DFT results

Mo(110)-(2×1) with 0.5 ML of O in threefold hollow sites, surface Mo atom (bonded to 2 O and 10 Mo, and to Cl of the adsorbate; 1.1 Å below the adsorbate-free surface's top heavy atom) beside intact adsorbed TiCl4, coverage 0.89 × 10¹⁴ cm⁻²; r2SCAN on r2SCAN+rVV10 geometries (remark: partly dissociated, with a bond stretched by over 18%; at best metastable, as a reacted form is lower); Bader atomic charge q(Mo) in the electronic ground state: 0.69 e; net Bader charge of the core-ionized molybdenum atom, core-hole charge included: 0.23 e